1. HfTa2SnSe8 in P2/m, monoclinic, sheet, 1 layer: rVV10 E_f -0.65 eV/atom
2. cubic BN, substitutional Pd impurity at the B site (Pd(B)), 1 in 27: DFT-PBEsol (remark: doubtful: the moment doesn't fit the electron count, so bands are partly filled on this k-mesh) total spin magnetic moment of the cell 1.281 Bohr magnetons, largest on-site spin moment 0.371 Bohr magnetons
3. SnSi2Ge3 in P21, monoclinic, substitutional Nb impurity at the Sn site (Nb(Sn)), 1 in 4: MS-PBEl total spin magnetic moment of the cell 1 Bohr magnetons, largest on-site spin moment 0.718 Bohr magnetons
4. VMo2 in Cmcm, neutral V vacancy, 36-atom cell: DFT-HSE06 electronic density of states near the Fermi level (within about 0.4 eV) 0.538 states/eV per atom
5. orthorhombic CrB, (100) surface, 7.2 Å film: DFT-PBEsol mean nearest-neighbor separation 1.934 Å, slab thickness between the outermost nuclei 5.762 Å, smallest interatomic separation 1.724 Å
6. TiVWMn in F-43m, cubic: DFT-HSE06 (remark: doubtful: it includes the strain energy of another functional's geometry) E_f 0.38 eV/atom
7. Ba2CuO3 in Immm, Hf substituting for Ba, 1 in 10: DFT-PBEsol electronic density of states near the Fermi level (within about 0.4 eV) 0.206 states/eV per atom
8. L12 PdCu3 in Pm-3m, cubic, substitutional Bi impurity at the Cu site (Bi(Cu)), 1 in 24: DFT-r2SCAN unit-cell parameter a 3.715 Å, mean distance between the dopant and its 12 nearest neighbours 2.741 Å, per-atom volume change ΔV/V_0 3.558 %
9. Zr3Ti3CoSe2 in P-62m, hexagonal, substitutional Cl impurity at the Se site (Cl(Se)), 16.7% Cl: DFT-HSE06 electronic density of states near the Fermi level (within about 0.4 eV) 0.488 states/eV per atom
10. FeGaAl in I4mm: AM05 computed electronic gap between occupied and empty levels 0.000 eV
11. TlAsS2 in P-1, triclinic, sheet, 2 layers: r²SCAN+rVV10 ionization energy 5.05 eV
12. Nb2MoSi2 in P4/mbm, tetragonal: AM05 volume 15.0 Å³/atom